DFT results

Q: What does r2SCAN+rVV10 give for TaO2Cl [Cmcm, orthorhombic]?
A: The shortest Ta–O bond length is 1.91 Å and the shortest Ta–Cl bond length is 2.62 Å.

Task: estimate the r2SCAN meta-GGA result for Ta5W4Al [P4/mmm, tetragonal] (remark: metallic, and in good metals electrons carry most of the heat).
Answer: Pugh ratio (K/G) 2.77, P-wave velocity VP 4.57 km s⁻¹, shear sound velocity 2.26 km s⁻¹, average speed of sound 2.53 km s⁻¹, Debye temperature (ΘD) 295 K and minimum phonon thermal conductivity 0.77 W/(m K)

Q: What does r2SCAN meta-GGA give for Y5Hf [Cmmm, orthorhombic]?
A: The ΔEf is 0.2 eV per atom.

Q: What does r2SCAN meta-GGA give for Sc2Rh2Ga [Immm, orthorhombic]?
A: The real permittivity ε′ at 633 nm is 5.2 and the ε″(633 nm) is 15.

Q: What does r2SCAN+U shifted to the HSE06 gap give for Mn3F10 [P-1, triclinic]?
A: The 589 nm refractive index along an indicatrix axis inclined at 26° to b is 1.62, the RI at 589 nm (vibration direction 12° from a) is 1.75 and the refractive index at 589 nm at 20° to the c axis is 2.07.

Task: estimate the r2SCAN meta-GGA result for SrMgCr2O8 [P-3m1, trigonal].
Answer: energy above the convex hull 22 meV atom⁻¹, cohesive energy 5.16 eV per atom and density ρ 3.28 g cm⁻³

Q: What does r2SCAN meta-GGA give for UPdSn [P63/mmc, hexagonal]?
A: The modulus of rigidity (G) is 53.7 GPa, the elastic modulus is 139 GPa, the lateral contraction ratio ν is 0.29, the density ρ is 12.3 g cm⁻³, the bulk modulus is 109 GPa and the universal anisotropy index A^U is 0.07.

Task: estimate the r2SCAN meta-GGA result for YRhPtSi2 [P4/nmm, tetragonal].
Answer: perceptual lightness L* 74, a* value 4, yellowness (b*) 2 and metric chroma C*ab 5